Simulation summary

r²SCAN gives K2La2Ti3O10 (I4/mmm) a crystallographic density Dx of 4.90 g/cm³, a signed distance to the hull of all other phases (positive above) of -5 meV atom⁻¹ and a cohesive energy of 6.38 eV atom⁻¹.
HSE06 predicts that BeCsBN₂ (Fmmm, no. 69) has a calculated energy band gap of 3.11 eV.
r²SCAN gives BiThLaN (P4/nmm, no. 129) a heat of formation of -1.43 eV atom⁻¹.
r²SCAN predicts that the (0001) facet of Bi₂Pb₂Te₅ (P3̄m1, no. 164) (another termination) has a surface energy of 0.12 J/m^2.
r²SCAN predicts that MoTaN (P4/nmm, no. 129) has a heat of formation of -0.89 eV atom⁻¹.
r2SCAN+rVV10 predicts that In2Bi (P63/mmc) has a volume of 28.3 Å³/atom.
HSE06 predicts that B2AsP (I-42d) has a calculated energy band gap of 1.86 eV.
r2SCAN+rVV10 predicts that GdSAt (Pmmn, no. 59) has an energy cost of exfoliation per unit area (ΔE_exf) of 12.8 meV Å⁻².
r²SCAN predicts that AuPdBa₂ (Fm3̄m, no. 225) (face: (1 0 0)) has a surface energy of the most stable (100) termination of 0.49 J/m^2.
r2SCAN gives GeO2, doped with 10^15.1 cm⁻³ Ga, grown at 700 °C with anion share 0.9 and 10^0 bar of hydrogen (remark: hydrogen from H2 or its compound with the anion, whichever gives it the lower chemical potential) a Fermi level EF at T = 300 K of 0.269 eV, an acceptor level above the valence band maximum of 0.112 eV, a log₁₀ of the concentration of compensating charges in cm⁻³ of 12.7 and a thermodynamic supersaturation of -1.60 eV.
G0W0 from r2SCAN gives OsSrO₅ (P2₁2₁2₁, no. 19) a calculated Eg^G₀W₀ of 3.17 eV.
r2SCAN+rVV10 predicts that ZrPdAu (I4mm) has a heat of formation of -0.80 eV atom⁻¹.
r²SCAN gives B2CN2 (R3m) a net magnetization of 0.00 Bohr magnetons per atom.
r2SCAN+rVV10 gives the (0001) surface of HfCl2 (R-3m) an ionisation potential from a semi-local functional of 3.81 eV and an electron affinity χ from a semilocal functional of 2.84 eV.
r²SCAN gives ScLiNaO₂F (P3m1, no. 156) a heat of formation of -3.11 eV atom⁻¹.
r²SCAN predicts that VBa₂NaO₅ (P2₁/m, no. 11) has a crystallographic density Dx of 4.77 g/cm³ and a cohesive energy of 5.48 eV atom⁻¹.